Simulation summary

CsEu2Cl5 (space group I4/mcm) by r2SCAN+rVV10 shifted to the HSE06 gap => refractive index at 589 nm (across c) 1.81, refractive index at 589 nm (along c) 1.74